ωB97M-V//PBE0-D3(BJ) gives the gas-phase reaction HfFCl3 → HfCl3 + F (remark: not checked against measurements) a bond dissociation enthalpy at 298 K of 657.9 kJ/mol, a Gibbs energy of reaction at 298 K and 1 bar of 618 kJ/mol, a Gibbs energy of reaction at 500 K and 1 bar of 591 kJ/mol and a Gibbs energy of reaction at 700 K and 1 bar of 564 kJ/mol.

ωB97X-D3(BJ) predicts that gaseous HfF(NH3)⁻ (triplet, anion of: amminefluorohafnium) (remark: a ground state's spin is unsure; more diffuse functions might bind the anion more) has a zero-point energy of 0.999 eV and a highest harmonic wavenumber of 3329 cm-1.

optB88-vdW//r2SCAN+rVV10 gives MoCl5 adsorbed on a full inhibitor layer of aniline (bound by aniline → C6H6N* + H*; 4.5 per nm²) on bare C54-TiSi2(001) (1.57 nm² cell) (remark: not checked against measurements; the adsorbed precursor is ionized, so this holds only at about one per cell; the slab has a lower form) a molecular adsorption energy (negative if bound) of -0.97 eV.

r2SCAN+rVV10 predicts that a Hf atom (bonded to 4 Br, and to 3 O of the surface) of intact adsorbed HfBr4 on hydroxyl-covered (0001) face of alpha-Al2O3 bearing 15.3 bridged OH groups per square nanometre (surface coverage 0.73 nm⁻²) has a shortest bond length Hf-Br of 2.60 Å, a longest bond length Hf-Br of 2.71 Å, a shortest bond length Hf-O (to the surface) of 2.21 Å, a longest bond length Hf-O (to the surface) of 2.30 Å and a height above the adsorbate-free surface's top heavy atom of 1.7 Å.

LDA predicts that (Zn, Ta) co-doped rutile TiO2 with 2 Zn and 4 Ta on Ti sites in 12 formula units (lowest arrangement found, stress-free, space group Cmm2, the ideal rutile cell's axes a ≤ b) (remark: not checked against measurements; undoped rutile TiO2 comes out much too soft; includes local shifts around the defects) has a mean polar displacement of Ti along a of 0.000 Å, a mean polar displacement of Ti along b of 0.000 Å, a mean polar displacement of Ti along c of 0.050 Å and an ionic polarization from formal charges of 4.8 μC/cm².

harmonic transition-state theory on r2SCAN+rVV10//rev-vdW-DF2 predicts that the reaction SiF3I* → SiF3* + I* on Mo/Si-terminated tetragonal MoSi2(110) (remark: the same calculation in rev-vdW-DF2 missed its lab check on barriers; DFT didn't follow the whole path) has a log10 of the forward rate constant in s⁻¹ (200 °C) of 10.7, a log10 of the forward rate constant in s⁻¹ (300 °C) of 11.0, a log10 of the forward rate constant in s⁻¹ (400 °C) of 11.2, a log10 of the backward rate constant in s⁻¹ (300 °C, per site at unit coverages) of -1.3 and a log10 of the reaction probability per collision from the gas (300 °C) of 0.0.

transition-state theory on r2SCAN+rVV10 gives the reaction [C6H17N2Si]* + Mo(MeCp)(CO)2(NO) → [C6H17N2Si]Mo(MeCp)(CO)(NO)* + CO (Mo(MeCp)(CO)2(NO) = dicarbonyl(methylcyclopentadienyl)(nitrosyl)molybdenum) at a full inhibitor layer of bis(dimethylamino)dimethylsilane (bound by SiMe2(NMe2)2 → SiC6H17N2* + ½ H2; 2.0 per nm²) on bare Mo(110) (1.54 nm² cell, gas at 10 Pa) (remark: not checked against measurements; an unconfirmed saddle; the separated products may be too high; with estimated vibrations) a log10 of the net rate per site in s⁻¹, ignoring competing reactions (150 °C) of -24.2, a log10 of the net rate per site in s⁻¹, ignoring competing reactions (250 °C) of -20.5 and a log10 of the net rate per site in s⁻¹, ignoring competing reactions (350 °C) of -17.9.

scalar-relativistic LDA gives a free pair of neutral strontium and tantalum atoms (lowest electronic state obtained, classical binary collision, repulsive part of the potential only, energy in the centre-of-mass frame) (remark: not checked against measurements) a momentum-transfer cross section (at 100 eV) of 5.01 Å², a momentum-transfer cross section (at 300 eV) of 3.22 Å², a momentum-transfer cross section (at 1000 eV) of 1.82 Å² and a momentum-transfer cross section (at 3000 eV) of 1.01 Å².

r2SCAN+rVV10 gives one He atom on free-standing monolayer 1H-MoS2 with two S vacancies, one in each face and as close as they can be (saddle-point configuration for penetration) (remark: bonds of the sheet break open) a harmonic wavenumber of the guest with the sheet held still (highest mode) of 1053 cm-1, a harmonic wavenumber of the guest with the sheet held still (2nd highest mode) of 573 cm-1 and an imaginary wavenumber along the path with the sheet held still of 215 cm-1.

PBE0-D3(BJ) gives the gas-phase reaction SnH3Cl → SnH2 + HCl a magnitude of the transition state's imaginary frequency of 979 cm-1, a Sn-H distance in the transition state (breaking bond) of 1.821 Å, a Sn-Cl distance in the transition state (breaking bond) of 2.668 Å and a Cl-H distance in the transition state (forming bond) of 1.654 Å.

r²SCAN gives a Ga atom (bonded to 4 O; 3.90 Å from the defect) at interstitial H (charge -1; as H on metal; nearest metals In at 1.8 Å, In at 1.9 Å, Ga at 2.7 Å, Ga at 3.2 Å and In at 3.4 Å) in amorphous 2:2:1 indium-gallium-zinc oxide (remark: not checked against measurements; a learned potential made the glass; usually not the lowest form at this charge; without the cell's charged background, about 0.2 eV higher per unit of positive charge; with the core hole its sign may differ) an initial-state Ga 1s binding-energy shift (relative to its element's mean in the defect-free film) of -0.45 eV and an initial-state Ga 1s binding-energy shift (relative to the same atom without the defect) of -0.24 eV.

HSE06+D3(BJ)//r2SCAN+rVV10 gives C/GaN(10-10) (single adatom, bare surface) (remark: not checked against measurements; the adatom is metastable, as it's lower once it enters or rearranges the surface) an adsorption energy from the free atom (negative if bound) of -4.861 eV.